DFT results

formula; system; theory; remark; result
amorphous multicomponent oxide with In, Ga and Zn cations in a mole ratio of 1:2:1; Zn atom (bonded to 5 O at 1.88 to 2.48 Å), defect-free, quenched sample 1; HSE06 on r²SCAN geometries; "such values missed their lab check; a learned potential made the glass"; ⁶⁷Zn quadrupole coupling constant (C_Q) 32.1 MHz
amorphous oxide of In and Zn in the atomic ratio 1:1; Zn atom (bonded to 4 O at 1.95 to 2.16 Å), defect-free, quenched sample 3; LAK on r²SCAN geometries; "such values missed their lab check; a learned potential made the glass"; ⁶⁷Zn quadrupole coupling constant (C_Q) 51.4 MHz
amorphous InGaZnO4 cooled from the melt at 270 K/ps; "Zn atom (bonded to 4 O and 1 H; to 4 O without the defect; 1.84 Å from the defect) at an O vacancy holding one H (charge +1; as H on metal; the missing O was bonded to 1 In, 1 Ga and 2 Zn; nearest metals Ga at 1.9 Å, Zn at 2.0 Å, In at 2.1 Å, Zn at 2.6 Å and Ga at 3.5 Å)"; HSE06 on r²SCAN geometries; "such values missed their lab check; a learned potential made the glass"; ⁶⁷Zn quadrupole coupling constant (C_Q) -13.9 MHz
amorphous multicomponent oxide with In, Ga and Zn cations in a mole ratio of 5:1:3; "Zn atom (bonded to 4 O; 3.40 Å from the defect) at an O vacancy (charge +2; the missing O was bonded to 1 Ga and 2 Zn; nearest metals Zn at 2.4 Å, Ga at 2.5 Å, Zn at 2.7 Å, Zn at 3.0 Å and Zn at 3.4 Å)"; HSE06 on r²SCAN geometries; "such values missed their lab check; a learned potential made the glass; includes a lasting rearrangement of the glass"; ⁶⁷Zn quadrupole coupling constant (C_Q) -17.1 MHz
amorphous multicomponent oxide with In, Ga and Zn cations in a mole ratio of 1:1:4; "Zn atom (bonded to 5 O; 3.94 Å from the defect) at interstitial H (charge -1; as a hydroxyl; nearest metals Zn at 2.2 Å, Zn at 2.4 Å, Zn at 2.4 Å, Ga at 2.6 Å and In at 2.9 Å)"; r²SCAN; "such values missed their lab check; a learned potential made the glass; it may ionize in a larger cell; metals trap two of the electrons, and in HSE06 such forms are almost never as stable as charge +1"; "⁶⁷Zn quadrupole coupling constant (C_Q) -26.3 MHz; EFG asymmetry parameter η 0.68"
amorphous oxide of In and Zn in the atomic ratio 1:2; "Zn atom (bonded to 5 O; 3.65 Å from the defect) at an O vacancy holding one H (charge +1; as H on metal; the missing O was bonded to 2 In and 2 Zn; nearest metals Zn at 1.9 Å, In at 2.1 Å, In at 2.3 Å, Zn at 2.9 Å and Zn at 3.5 Å)"; HSE06 on r²SCAN geometries; "such values missed their lab check; a learned potential made the glass"; ⁶⁷Zn quadrupole coupling constant (C_Q) -17.2 MHz
amorphous Ga-Zn oxide (Ga:Zn = 2:1); "Zn atom (bonded to 3 O; 2.58 Å from the defect) at interstitial H (charge -1; as a hydroxyl; nearest metals Zn at 2.6 Å, Zn at 2.6 Å, Zn at 2.6 Å, Zn at 2.7 Å and Zn at 2.7 Å)"; LAK on r²SCAN geometries; "such values missed their lab check; a learned potential made the glass; metals trap two of the electrons, and in HSE06 such forms are almost never as stable as charge +1; includes a lasting rearrangement of the glass"; ⁶⁷Zn quadrupole coupling constant (C_Q) -21.9 MHz
amorphous In-Ga-Zn oxide (In:Ga:Zn = 2:1:3); "Zn atom (bonded to 4 O; to 5 O without the defect; 2.30 Å from the defect) at interstitial H (charge -1; as a hydroxyl; nearest metals Zn at 2.3 Å, Zn at 2.4 Å, Zn at 2.5 Å, In at 2.5 Å and Zn at 2.7 Å)"; HSE06 on r²SCAN geometries; "such values missed their lab check; a learned potential made the glass; it may ionize in a larger cell; metals trap two of the electrons, and in HSE06 such forms are almost never as stable as charge +1; includes a lasting rearrangement of the glass"; ⁶⁷Zn quadrupole coupling constant (C_Q) 14.0 MHz
amorphous In-Ga-Zn oxide (In:Ga:Zn = 1:3:6); "Zn atom (bonded to 4 O; 2.38 Å from the defect) at interstitial H (charge +1; as a hydroxyl; nearest metals Ga at 2.4 Å, Zn at 2.4 Å, Ga at 2.6 Å, In at 2.9 Å and Ga at 3.1 Å)"; r²SCAN; "such values missed their lab check; a learned potential made the glass"; "⁶⁷Zn quadrupole coupling constant (C_Q) -22.3 MHz; EFG asymmetry parameter η 0.44"
amorphous oxide of In and Zn in the atomic ratio 5:1; "Zn atom (bonded to 4 O; 2.95 Å from the defect) at interstitial H (charge -1; as H on metal; nearest metals In at 1.9 Å, In at 2.3 Å, Zn at 2.6 Å, Zn at 2.9 Å and In at 3.2 Å)"; r²SCAN; "such values missed their lab check; a learned potential made the glass; usually not the lowest form at this charge"; "⁶⁷Zn quadrupole coupling constant (C_Q) 25.4 MHz; EFG asymmetry parameter η 0.78"
amorphous In-Ga-Zn oxide (In:Ga:Zn = 2:1:1); "Zn atom (bonded to 5 O; to 4 O without the defect; 2.29 Å from the defect) at interstitial H (charge -1; as a hydroxyl; nearest metals Zn at 2.1 Å, Zn at 2.3 Å, Ga at 2.3 Å, In at 2.7 Å and In at 3.0 Å)"; LAK on r²SCAN geometries; "such values missed their lab check; a learned potential made the glass; it may ionize in a larger cell; metals trap two of the electrons, and in HSE06 such forms are almost never as stable as charge +1"; ⁶⁷Zn quadrupole coupling constant (C_Q) 18.0 MHz
amorphous multicomponent oxide with In, Ga and Zn cations in a mole ratio of 2:2:1; "Zn atom (bonded to 6 O; to 5 O without the defect; 3.92 Å from the defect) at interstitial H (charge +1; as a hydroxyl; nearest metals Ga at 2.2 Å, Ga at 2.5 Å, Ga at 2.7 Å, In at 2.8 Å and Ga at 3.3 Å)"; HSE06 on r²SCAN geometries; "such values missed their lab check; a learned potential made the glass"; ⁶⁷Zn quadrupole coupling constant (C_Q) -24.1 MHz
amorphous oxide of Ga and Zn in the atomic ratio 1:5; "Zn atom (bonded to 4 O; 3.74 Å from the defect) at an O vacancy (charge +2; the missing O was bonded to 4 Zn; nearest metals Zn at 2.4 Å, Zn at 2.5 Å, Zn at 2.5 Å, Zn at 2.7 Å and Zn at 3.6 Å)"; HSE06 on r²SCAN geometries; "such values missed their lab check; a learned potential made the glass"; ⁶⁷Zn quadrupole coupling constant (C_Q) -24.6 MHz
amorphous oxide of Ga and Zn in the atomic ratio 1:1; "Zn atom (bonded to 3 O; to 4 O without the defect; 2.94 Å from the defect) at an O vacancy holding two H (charge +2; as one H on metal and a hydroxyl; the missing O was bonded to 2 Ga and 2 Zn; nearest metals Ga at 1.8 Å, Zn at 2.6 Å, Zn at 2.9 Å, Ga at 3.0 Å and Zn at 3.1 Å)"; HSE06 on r²SCAN geometries; "such values missed their lab check; a learned potential made the glass"; ⁶⁷Zn quadrupole coupling constant (C_Q) 47.4 MHz
amorphous multicomponent oxide with In, Ga and Zn cations in a mole ratio of 2:1:2; Zn atom (bonded to 4 O at 1.90 to 2.23 Å), defect-free, quenched sample 1; r²SCAN with semicore states; "such values missed their lab check; a learned potential made the glass"; ⁶⁷Zn quadrupole coupling constant (C_Q) 36.1 MHz
amorphous In-Zn oxide (In:Zn = 1:3); "Zn atom (bonded to 4 O; 3.42 Å from the defect) at interstitial H (charge -1; as a hydroxyl; nearest metals Zn at 2.3 Å, Zn at 2.4 Å, Zn at 2.5 Å, Zn at 2.7 Å and Zn at 2.9 Å)"; r²SCAN; "such values missed their lab check; a learned potential made the glass; it may ionize in a larger cell; metals trap two of the electrons, and in HSE06 such forms are almost never as stable as charge +1; includes a lasting rearrangement of the glass"; "⁶⁷Zn quadrupole coupling constant (C_Q) 35.2 MHz; EFG asymmetry parameter η 0.63"
amorphous In-Ga-Zn oxide (In:Ga:Zn = 4:1:1); "Zn atom (bonded to 5 O; to 4 O without the defect; 3.39 Å from the defect) at an O vacancy (charge +2; the missing O was bonded to 3 In and 1 Zn; nearest metals In at 2.4 Å, In at 2.6 Å, Zn at 2.6 Å, In at 2.7 Å and In at 3.3 Å)"; LAK on r²SCAN geometries; "such values missed their lab check; a learned potential made the glass"; ⁶⁷Zn quadrupole coupling constant (C_Q) -18.1 MHz
amorphous multicomponent oxide with In, Ga and Zn cations in a mole ratio of 1:1:2; "Zn atom (bonded to 4 O; 3.85 Å from the defect) at an O vacancy holding two H (charge +2; as one H on metal and a hydroxyl; the missing O was bonded to 1 In and 3 Zn; nearest metals Zn at 2.0 Å, Zn at 2.0 Å, In at 2.1 Å, Zn at 2.4 Å and Zn at 3.6 Å)"; HSE06 on r²SCAN geometries; "such values missed their lab check; a learned potential made the glass"; ⁶⁷Zn quadrupole coupling constant (C_Q) 25.8 MHz
amorphous oxide of Ga and Zn in the atomic ratio 1:2; Zn atom (bonded to 4 O at 1.93 to 2.05 Å), defect-free, quenched sample 1; r²SCAN with semicore states; "such values missed their lab check; a learned potential made the glass"; ⁶⁷Zn quadrupole coupling constant (C_Q) 21.7 MHz
amorphous multicomponent oxide with In, Ga and Zn cations in a mole ratio of 4:2:3; "Zn atom (bonded to 4 O; 2.01 Å from the defect) at an O vacancy holding one H (charge +1; as H on metal; the missing O was bonded to 1 In, 1 Ga and 1 Zn; nearest metals Ga at 2.0 Å, Zn at 2.0 Å, In at 2.2 Å, In at 3.2 Å and In at 3.3 Å)"; HSE06 on r²SCAN geometries; "such values missed their lab check; a learned potential made the glass; includes a lasting rearrangement of the glass"; ⁶⁷Zn quadrupole coupling constant (C_Q) 36.6 MHz
amorphous multicomponent oxide with In, Ga and Zn cations in a mole ratio of 1:3:2; Zn atom (bonded to 4 O at 1.92 to 2.06 Å) (the higher in coupling of 2 such), defect-free, quenched sample 3; LAK on r²SCAN geometries; "such values missed their lab check; a learned potential made the glass"; ⁶⁷Zn quadrupole coupling constant (C_Q) 33.4 MHz
amorphous In-Zn oxide (In:Zn = 1:5); "Zn atom (bonded to 4 O; 3.91 Å from the defect) at interstitial H (charge -1; as H on metal; nearest metals Zn at 1.6 Å, Zn at 1.7 Å, Zn at 2.7 Å, Zn at 2.8 Å and In at 2.8 Å)"; LAK on r²SCAN geometries; "such values missed their lab check; a learned potential made the glass; usually not the lowest form at this charge"; ⁶⁷Zn quadrupole coupling constant (C_Q) 22.7 MHz
amorphous oxide of In and Zn in the atomic ratio 2:1; "Zn atom (bonded to 5 O; 3.28 Å from the defect) at an O vacancy (charge 0; the missing O was bonded to 2 In and 2 Zn; nearest metals In at 1.7 Å, Zn at 2.2 Å, In at 2.4 Å, Zn at 2.6 Å and Zn at 3.3 Å)"; HSE06 on r²SCAN geometries; "such values missed their lab check; a learned potential made the glass"; ⁶⁷Zn quadrupole coupling constant (C_Q) 18.5 MHz